| crystal | space group | system | theory | distance from the Ge atom to its nearest neighbour, F (charge -3) [Å] | displacement of the Ge atom from the lattice site (charge -3) [Å] | distance from the Ge atom to its nearest neighbour, F (charge -4) [Å] | displacement of the Ge atom from the lattice site (charge -4) [Å] |
|---|---|---|---|---|---|---|---|
| cubic calcium difluoride (CaF2) | #225 | germanium on the calcium site | DFT-HSE06 | 2.28 | 1.06 | 2.37 | 1.14 |